Calculated properties

crystal, symmetry, system, theory, remark, result
MgO, Fm-3m, "S on O's site, net spin 0 μB at charge +2 and 1 μB at charge +1", r²SCAN, the spin is unsure; one charge would lose its carrier to a band; from an extrapolated curve; such values missed their lab check, "Franck–Condon energy EFC in final charge state +2, from the ground-state geometry of initial charge state +1 0.73 eV"
h-BN, P63/mmc, Rh on B's site, HSE06, -, "zero-phonon line (ZPL) for hole capture at q = -1 3.75 eV; reorganization energy for hole capture by the q = -1 defect 0.64 eV; mean phonon energy Eph for capture of a hole by the -1 charge state 98 meV; S (Huang–Rhys, lower bound) for h⁺ capture at q = -1 6.5; classical activation barrier to radiationless hole capture at a centre of charge -1 3.78 eV; peak emission energy Eem for hole capture at charge -1 (if radiative) 3.11 eV"